Computed values

Crystal, Symmetry, System, Theory, Density of states within about 0.4 eV of the Fermi level [states/eV per atom], Spin polarisation near the Fermi level [%], Net spin moment of the cell [μB], Largest spin moment on one atom [μB]
Co6AgCu7, Amm2, "Al substituting for Co (site 6 of 6), 8.33% Al", DFT-PBEsol, 0.825, -52.41, 16.08, 1.567